CH3* → CH2* + H* reaction on CH3-precovered (7.7 CH3/nm²) CoAl(110) with Al/Co termination, slab area 0.91 × 10⁻¹⁴ cm² per cell
functional: rev-vdW-DF2
remark: this method missed its lab check on clean surfaces' barriers; the program warned about an electronic state
activation energy from the adsorbed reactant: 0.50 eV

dissociation of adsorbed CHNH2 into adsorbed CNH2 and H on Pt(111)
functional: rev-vdW-DF2
remark: this method missed its lab check
activation energy from the adsorbed reactant: 0.73 eV

reaction Ni(iPr-dad)2* → Ni(CH3CH(CH3)NCHCHNC(CH3)CH3)(iPr-dad)* + H* on Ni/Si-terminated NiSi(111) precovered with 1.3 N(CH3)2 per nm², 1.54 nm² cell, iPr-dad: 1,4-diisopropyl-1,4-diazabutadiene
functional: RPBE//rev-vdW-DF2
remark: the reactant is unbound in this method, so this means little
activation energy from the adsorbed reactant: 1.01 eV

the reaction NH2* → NH* + H* on Ru(10-15) precovered with 8.9 NH per nm², 1.35 nm² cell
functional: r2SCAN+rVV10//rev-vdW-DF2
remark: the same calculation in rev-vdW-DF2 missed its lab check on clean surfaces' barriers
activation energy from the adsorbed reactant: 1.64 eV
coverage-induced shift of the transition-state energy from its clean-surface value, both relative to the gas phase: 1.03 eV

SiH2(CH3)2(ads) → SiH2CH3(ads) + CH3(ads) on Ni(111)
functional: r2SCAN+rVV10//rev-vdW-DF2
remark: the same calculation in rev-vdW-DF2 missed its lab check; the path may rise further; it probably has a faster way to split; only an estimate, as no saddle converged; further bonds break past the saddle
activation energy from the adsorbed reactant: 0.06 eV
transition-state energy relative to the gas-phase reactant: -0.32 eV

the reaction Si3H8* → SiH3SiH2SiH2* + H* on Si-terminated MnP-type RhSi(011) (axes b < a < c) precovered with 12.6 Si per nm², 1.58 nm² cell
functional: rev-vdW-DF2
remark: this method missed its lab check on clean surfaces' barriers; the search may have missed a lower arrangement of the layer
activation energy from the adsorbed reactant: 0.31 eV
reverse activation energy relative to the separately adsorbed products: 1.07 eV
transition-state energy relative to the gas-phase reactant: -0.27 eV

reaction CoCp(CO)2* → Co(cyclo[CCHCHCHCH])(CO)2* + H* on Si-terminated CoSi2(111) precovered with 2.0 (Cp) per nm², slab area 1.49 × 10⁻¹⁴ cm² per cell
functional: RPBE//rev-vdW-DF2
remark: the layer rearranges into a higher form than its reference, and a lower one may exist; the search may have missed a lower arrangement of the layer; the reactant is unbound in this method, so this means little
activation energy from the adsorbed reactant: 1.08 eV

the reaction Al(acac)Cl* → AlCl* + acac* on Al/Cu-terminated θ-CuAl2(101), acac: acetylacetonate
functional: optB88-vdW//rev-vdW-DF2
remark: the same calculation in rev-vdW-DF2 missed its lab check; DFT didn't follow the whole path
activation energy from the adsorbed reactant: 1.27 eV

reaction MoO2(acac)2* → MoO2(acac)* + acac* on Mo(110) precovered with 9.1 CO per nm², 1.75 nm² cell, acac: acetylacetonate
functional: r2SCAN+rVV10//rev-vdW-DF2
remark: the same calculation in rev-vdW-DF2 missed its lab check on clean surfaces' barriers; DFT didn't follow the whole path
activation energy from the adsorbed reactant: 1.59 eV
transition-state energy relative to the gas-phase reactant: -2.80 eV
coverage-induced shift of the transition-state energy from its clean-surface value, both relative to the gas phase: 3.77 eV

the reaction Al(CH3)2Cl2* → Al(CH3)Cl2* + CH3* on Al-terminated Ni2Al3(10-11)
functional: r2SCAN+rVV10//rev-vdW-DF2
remark: the same calculation in rev-vdW-DF2 missed its lab check
activation energy from the adsorbed reactant: 0.39 eV

reaction AlH3(N(CH3)3)* → AlH2(N(CH3)3)* + H* on Al/Sc-terminated Al3Sc(111) precovered with 2.5 Me-amd per nm², 2.03 nm² cell, Me-amd: N,N'-dimethylacetamidinate
functional: optB88-vdW//rev-vdW-DF2
remark: the same calculation in rev-vdW-DF2 missed its lab check on clean surfaces' barriers; the layer rearranges into a higher form than its reference, and a lower one may exist; it may split as it lands
activation energy from the adsorbed reactant: 0.11 eV

reaction Al(CH3)2Cl* → Al(CH3)2* + Cl* on Al-terminated RuAl(100) precovered with 2.5 Me-amd per nm², 1.61 nm² cell, Me-amd: N,N'-dimethylacetamidinate
functional: r2SCAN+rVV10//rev-vdW-DF2
remark: the same calculation in rev-vdW-DF2 missed its lab check on clean surfaces' barriers; the saddle has no imaginary mode on a rigid slab; the layer rearranges into a higher form than its reference, and a lower one may exist
activation energy from the adsorbed reactant: 0.48 eV